Calculated properties

| Crystal | Space group | Case | measured | Theory | Remark | Result |
|---|---|---|---|---|---|---|
| Zn7Al | Fm-3m | Si_{Al}, 1/4 substitution | - | DFT-PBEsol | - | D(E) averaged from about 0.4 eV below to about 0.4 eV above E_F 0.308 states/eV per atom |
| TeSe2 | R-3m | sheet, 2 layers | - | rVV10 | - | energy of cleavage 0.5 J/m2 |
| platinum(II) sulfide | P42/m | Ca_{Pt} (site 3 of 3), 12.5% Ca substitution | undoped PtS (P42/mmc): band gap 0.64 eV (thermal gap) | DFT-PBEsol | - | calculated maximum gap around the Fermi energy 0.594 eV; calculated energy separation between the highest filled and lowest empty states 0.594 eV |
| LaCoIn5 | P4/mmm | Sr_{La}, 1/4 substitution | - | AM05 | doubtful: it includes the strain energy of another functional's geometry | substitutional energy 0.9 eV |
| silver tetraiodomercurate(101) | I-42m | 5.7 Å thick film | - | HSE12s | - | valence band maximum below the vacuum level 6.7 eV |
| Au2Ag | I41/amd | Ag_{i}⁰, 24-atom simulation cell | - | DFT-r2SCAN | - | largest atomic shift in the host crystal 1.347 Å |
| TaMoC2 | P-6 | - | - | DFT-r2SCAN | - | lattice parameter a 5.259 Å; unit-cell edge length c 5.841 Å |
| In3Ga5As8 | Fmm2 | Sn_{As} (next to 4 Ga), 1/16 substitution | - | DFT-PBEsol | - | substitutional energy 1.3 eV |